DFT results

| formula | symmetry | case | theory | remark | result |
|---|---|---|---|---|---|
| Sr2Zn2In4SnPb | P4mm | 2 + 2 superlattice | DFT (PBEsol) | - | volume 26.4 Å³/atom |
| delafossite CuCoO2 | R-3m | - | WC | doubtful: it includes the strain energy of another functional's geometry | E$_{form}$ -0.91 eV atom⁻¹ |
| ruthenium dinitride (RuN$_{2}$) | Pnnm, No. 58 | - | DFT (PBEsol) | - | volume 8.8 Å³/atom |
| GaAlSeS | P3m1, No. 156 | - | rev-vdW-DF2 | - | E$_{form}$ -0.78 eV atom⁻¹ |
| Sc$_{3}$C | R$\bar{3}$m, No. 166 | - | DFT (PBEsol) | - | unit-cell parameter a 3.278 angstrom; unit-cell edge length c 24.64 angstrom; ρ 3.191 g cm⁻³; mean NN distance 2.510 angstrom; mean bond length at the C site for 6-fold coordination 2.254 angstrom |
| Ta$_{5}$Cu | P4/mmm, No. 123 | - | HSE06 hybrid DFT | - | average DOS within approximately ±0.4 eV of the Fermi level 0.850 states/eV per atom |
| Mn$_{2}$CoGa | F$\bar{4}$3m, No. 216 | - | PET-OMat-S (machine-learned potential) | - | volume 12.0 Å³/atom |
| TaAlSi | P2$_{1}$/m, No. 11 | (4+4) SL | r2SCAN meta-GGA | - | theoretical band gap E$_{g}$ 0.00 eV |
| CrRuFeGa | F$\bar{4}$3m, No. 216 | - | r2SCAN meta-GGA | doubtful | volume 12.7 Å³/atom |
| KRbCu2C4 | P4/mmm | 1 + 1 superlattice | PET-MAD-S 1.6+D3(BJ) (machine-learned potential) | - | elastic constant C$_{44}$ 1.49 GPa; Voigt-Reuss-Hill Poisson ratio ν$_{VRH}$ 0.292 |
| Zn$_{4}$Ga$_{2}$MgAl | C2/m, No. 12 | (1+1) SL | r²SCAN-L | doubtful: it includes the strain energy of another functional's geometry | E$_{form}$ 0.04 eV atom⁻¹ |
| Pt2Mo-type VNi2 | Immm | - | DFT (PBEsol) | - | θ$_{D}$ from the mean sound velocity 512.2 K |